Formula & System & Method & Remark & Result \\
\hline
clean Ru(0001) & reaction Ru(acac)3 → Ru(acac)2* + acac* (Ru(acac)3 = tris(acetylacetonato)ruthenium) at a full inhibitor layer of aniline (bound by aniline → C6H6N* + ½ H2; 1.9 per nm²), lateral cell area: 1.57 nm² & r2SCAN+rVV10 & an unconfirmed saddle & smallest of 3 reacting Ru–O interatomic distances at the saddle point 2.11 Å; reacting Ru-O distance at the transition state, longest of 3 3.36 Å; transition-state Ru–Ru separation at the reaction centre 2.77 Å \\
amorphous SiO$_{2}$ with 4.1×10¹⁴ OH/cm² & reaction C7H5O2* + H* → PhCOOH at a full inhibitor layer of benzoic acid (bound by PhCOOH + OH* → C7H5O2* + H2O; 3.4 per nm²), lateral cell area: 1.45 nm² & transition-state theory on rev-vdW-DF2//r2SCAN+rVV10 & r2SCAN+rVV10 missed its lab check on layers' densities and losses; one patch of a glass that a learned potential made; the slab has a lower form; with estimated vibrations & Arrhenius-form activation energy for release of the gaseous product from the surface at 250 °C 0.69 eV; common logarithm of k$_{des}$ in s⁻¹ for the volatile product at 250 °C 10.7 \\
clean Cu(111) & reaction HfCl4 → HfCl3* + Cl* at a full inhibitor layer of diethyl disulfide (bound by Et2S2 → 2 C2H5S*; 2.7 per nm²), less one molecule per cell,, 1.48 nm² supercell, gas pressure 10 Pa & transition-state theory on r2SCAN+rVV10 & not checked against measurements; the inhibitors move aside, over an unknown barrier; the product can fall back, so it assumes a further step that takes 1 s; the reference layer relaxed to a lower form; with estimated vibrations & log10 of the net turnover frequency in s⁻¹ at 150 °C, neglecting competing reactions 1.8; log10 of the net turnover frequency in s⁻¹ at 250 °C, neglecting competing reactions 1.6; log10 of the net turnover frequency in s⁻¹ at 350 °C, neglecting competing reactions 1.5 \\
clean W(110) & (cyclopentadienyl)tris(dimethylamido)hafnium adsorbed on a full inhibitor layer of aniline (bound by aniline → C6H6N* + ½ H2; 2.7 per nm²), less one molecule per cell,, 1.48 nm² supercell, gas pressure 10 Pa & transition-state theory on rev-vdW-DF2//r2SCAN+rVV10 & not checked against measurements; its electronic state is in doubt; with estimated vibrations & log10 of the equilibrium site occupancy (fraction of sites) by the intact molecule at 250 °C, neglecting reactions -6.4 \\